Computed values

When orthorhombic Hf2TaNbGe2 in Immm, #71 is calculated with DFT-r2SCAN, the resistivity times mean free path along worst axis is 19.1 ×10⁻¹⁶ Ω m².

When tetragonal SmFe2Ge2 in I4/mmm, #139 is calculated with DFT-r2SCAN, the reflectance (450 nm) is 41 %, the reflectance (550 nm) is 44 %, the reflectance (633 nm) is 50 % and the reflectance (650 nm) is 51 %.

We ran DFT-r2SCAN on tetragonal Ni2RhInB in P4/mmm, #123 and found that its absorption of a small sphere in water (400 to 700 nm) is 22 μm²/μm³ and its absorption of a small sphere in water (700 to 1350 nm) is 5.5 μm²/μm³.

We ran DFT-r2SCAN on monoclinic BaPd3Ag9 in C2/m, #12 and found that its mean Bader charge (Ba) is 1.33 e, its mean Bader charge (Pd) is -0.34 e and its mean Bader charge (Ag) is -0.03 e.

When tetragonal Sc4Ru5Sn in P4/mmm, #123 is calculated with DFT-r2SCAN, the interband ε2 (3 eV) is 13 and the interband ε2 (5 eV) is 12.

We ran DFT-r2SCAN on orthorhombic Ta3FeRu2 in Cmmm, #65 and found that its states at the Fermi level is 0.41 per eV per atom.

We ran DFT-r2SCAN on tetragonal Cu10ZnFe4Sn5S20 in I-42m, #121 and found that its formation energy is -0.49 eV per atom.

We ran r2SCAN + SOC on orthorhombic CaAgAsO4 in Cmcm, #63 and found that its r2SCAN gap with the coupling is 1.89 eV.

We ran r2SCAN+rVV10 shifted to the HSE06 gap on As2O3 in C2 and found that its onset of direct absorption at 1 per μm is 5.02 eV, its calculated onset above band gap is 0.50 eV, its onset of direct absorption at 10 per μm is 5.11 eV, its direct absorption at 589 nm is 0.00 per μm and its efficiency of an ideal solar cell 0.5 μm thick by direct absorption is 0.0 %.

When Tl4Y3NpSe8 in R-3m is calculated with r2SCAN+rVV10, the field gradient Vzz (Y) is 1.02 ×10²¹ V/m² and the field gradient's asymmetry (Y) is 0.27.

We ran r2SCAN+rVV10 shifted to the HSE06 gap on orthorhombic HfSnTe4 in Cmc21, #36 and found that its refractive index at 589 nm (along a) is 4.11, its refractive index at 589 nm (along b) is 3.92 and its refractive index at 589 nm (along c) is 4.73.

When Sr2YRhO6 in P21/c is calculated with DFT-r2SCAN, the bulk over shear modulus is 2.45, the longitudinal sound speed is 6.36 km/s, the transverse sound speed is 3.27 km/s, the mean sound speed is 3.66 km/s, the Debye temperature is 457 K and the minimum lattice thermal conductivity is 1.3 W/(m K).